Simulation summary

Within r2SCAN+D3(BJ)-ATM, Ba3 Na1 Nb1 O6 (No. 167) is found to have a theoretical widest gap near the Fermi level of 3.638 eV and a theoretical gap between filled and empty levels of 3.638 eV.

Tin on the arsenic site (site 3 of 4) in Al3 As6 Ga2 In1 (No. 146) (site fraction 1/24) was studied in HSE06 hybrid DFT, where its theoretical widest gap near the Fermi level equals 1.270 eV and its theoretical gap between filled and empty levels equals 0.000 eV.